Simulation summary

Within r2SCAN, defect complex V_O + 2 F near the heterointerface of a monoclinic HfO$_{2}$(001) film on amorphous SiO$_{2}$ (interface 2, 0.5 Å deep in the monoclinic HfO$_{2}$) (remark: one site in one model; shallow levels aren't counted; includes a wider rearrangement of the stack) is found to have a stable charge across the gap of monoclinic HfO2 of 0.00 e.